First-principles data

* WMoSe₄ [P-6m2, no. 187], +0.8% biaxial strain in the (0001) plane: GFN1-xTB (tight binding) (remark: doubtful: it relaxed to a cell whose proportions differ from the given one's by over 8%) energy relative to the unstrained cell 1.358 meV/atom, mean in-plane stress, positive in tension 1.377 GPa
* Zn2SnSiO6 [R3], +2% biaxial strain in the (11-20) plane: PET-MAD-S 1.6 (machine-learned potential) energy relative to the unstrained cell 9.122 meV/atom, mean in-plane stress, positive in tension 7.227 GPa
* PbSi2Ge3 [Cm], +2.25% biaxial strain in the (100) plane: MACE-MPA-0 (machine-learned potential) energy relative to the unstrained cell 5.220 meV/atom, mean in-plane stress, positive in tension 1.451 GPa
* NaLiMo₂O₄ [C2/m, no. 12], -0.8% biaxial strain in the (100) plane: DFT-PBEsol energy relative to the unstrained cell 1.974 meV/atom, mean in-plane stress, positive in tension -3.596 GPa
* RuCo₃Si₄ [R3, no. 146], +0.75% biaxial strain in the (0001) plane: CHGNet 0.3.0 (machine-learned potential) energy relative to the unstrained cell 0.957 meV/atom, mean in-plane stress, positive in tension 1.790 GPa
* Pb₃ZrTi₂O₉ [Pm, no. 6], -1.5% uniaxial strain along [010]: DFT-PBEsol energy relative to the unstrained cell 1.355 meV/atom, uniaxial stress, positive in tension -2.073 GPa
* tetragonal silver(I) iodide, +1.5% biaxial strain in the (001) plane: PBE+D3(BJ) energy relative to the unstrained cell 0.760 meV/atom, mean in-plane stress, positive in tension 0.285 GPa
* α′-Ag₃In, +3% uniaxial strain along [001]: rVV10 (remark: doubtful: the k-mesh, or the interpolation on it, may be too coarse) energy relative to the unstrained cell -1.787 meV/atom, uniaxial stress, positive in tension -0.070 GPa
* SrIn₂ [P6₃/mmc, no. 194], -2% uniaxial strain along [1-100]: PET-OMAD-S (machine-learned potential) energy relative to the unstrained cell 2.160 meV/atom, uniaxial stress, positive in tension -1.250 GPa
* SnGeTe₂ [Cm, no. 8], -1.5% biaxial strain in the (100) plane: PET-OMAD-S (machine-learned potential) energy relative to the unstrained cell 2.330 meV/atom, mean in-plane stress, positive in tension -0.832 GPa
* Ca₃In₂As₄ [Pnnm, no. 58], -1.5% biaxial strain in the (010) plane: MACE-MPA-0 (machine-learned potential) energy relative to the unstrained cell 3.436 meV/atom, mean in-plane stress, positive in tension -1.420 GPa
* In₂AlGaN₄ [P3m1, no. 156], +1.6% uniaxial strain along [11-20]: SevenNet-l3i5 (machine-learned potential) energy relative to the unstrained cell 1.908 meV/atom, uniaxial stress, positive in tension 2.800 GPa
* TiMoCN [P3m1], -2.4% biaxial strain in the (10-10) plane: DFT-PBEsol energy relative to the unstrained cell 27.18 meV/atom, mean in-plane stress, positive in tension -18.49 GPa
* Cd₈S₇Se [P3m1, no. 156], +3% uniaxial strain along [1-100]: PET-OMAD-S (machine-learned potential) energy relative to the unstrained cell 3.403 meV/atom, uniaxial stress, positive in tension 1.498 GPa
* Sr₂TiSnO₆ [P4/mmm, no. 123], +3.38% shear strain between [001] and [100]: DFT-PBEsol energy relative to the unstrained cell 4.314 meV/atom, shear stress 3.245 GPa
* copper [Fm-3m, no. 225], +3% uniaxial strain along [111], other dimensions held: DFT-PBEsol (remark: doubtful) energy relative to the unstrained cell 8.892 meV/atom